Calculations on rhombohedral ordered Zr0.5Ti0.5N in R-3m, #166 (-1.6% biaxial strain in the (0001) plane) with GGA-PBE yield a density of states within about 0.2 eV of the Fermi energy of 0.371 states/eV per atom. With GGA-PBEsol, we obtain for monoclinic CrMoB8 in C2/m, #12 (+0.8% uniaxial strain along [010]) a density of states within about 0.2 eV of the Fermi energy of 0.107 states/eV per atom, a strain-induced change in total energy of 0.646 meV per atom and a uniaxial tensile stress (negative in compression) of 3.569 GPa. With r²SCAN, we obtain for YP in Fm-3m a density of states within about 0.2 eV of the Fermi energy of 0.075 states/eV per atom, a G_Hill of 64.48 GPa, a Young's modulus (Voigt–Reuss–Hill average) of 156.2 GPa, an elastic modulus C11 of 208.1 GPa, an elastic modulus C12 of 30.96 GPa and an elastic modulus C44 of 52.02 GPa. With LDA, we obtain for cubic Al4RhCo3 in Im-3m, #229 a density of states within about 0.2 eV of the Fermi energy of 0.415 states/eV per atom.